We ran HSE06 on aluminum-site platinum in Al3InP4 (P-43m) (ordered phase of the alloy) and found that its Pt–P nearest-neighbour bond length for charge +1 is 2.34 Å, its off-center displacement of Pt (charge state +1) is 0.06 Å, its Pt–P nearest-neighbour bond length for charge 0 is 2.34 Å, its off-center displacement of Pt (charge state 0) is 0.11 Å, its Pt–P nearest-neighbour bond length for charge -1 is 2.35 Å and its off-center displacement of Pt (charge state -1) is 0.01 Å.